Computed values

1. amorphous-phase InGaZnO4, O atom (bonded to 1 In, 2 Ga and 1 Zn; 2.69 Å from the defect) at an O vacancy holding one H (charge -1; as H on metal; the missing O was bonded to 2 Ga and 1 Zn; nearest metals Ga at 1.9 Å, Zn at 2.1 Å, Ga at 2.7 Å, Ga at 3.1 Å and Zn at 3.4 Å): HSE06 on r²SCAN geometries (remark: such values missed their lab check; a learned potential made the glass; it may ionize in a larger cell; metals trap two of the electrons, and in HSE06 such forms are almost never as stable as charge +1) quadrupole coupling C_Q of ¹⁷O 3.25 MHz